DFT results

(101) surface of α-cristobalite SiO2 bearing 2.4 trimethylsiloxy and 2.4 OH groups per nm², etch step (*O)Si(CH3)3 + HF(g) + H2O(g) → *OH + H2O(g) + SiF(CH3)3(g) (HF breaking the last Si-O back bond, with H2O as the proton's relay), in-plane supercell area: 1.63 nm2
functional: HSE06-D3(BJ)//r2SCAN+rVV10
remark: not checked against measurements
co-adsorption energy of both molecules before reaction (negative if bound): -1.35 eV
energy of reaction between the separated reactants and the separated products: -0.29 eV
energy change from the separated reactants to the products as adsorbed, desorption not included: -1.22 eV
total desorption energy of both gaseous products: 0.93 eV

Si(110) surface with each topmost Si atom bonded to one H atom, etch step (*Si)Si(OH)3 + H2O(g) + H2O(g) → *SiH + H2O(g) + Si(OH)4(g) (H2O breaking the last Si-Si back bond, with a second H2O as the proton's relay; once the site has reacted with 2 H2O), lateral cell size: 1.25 nm²
functional: r2SCAN+rVV10
remark: not checked against measurements
co-adsorption energy of the two reactant molecules (negative if bound): -1.06 eV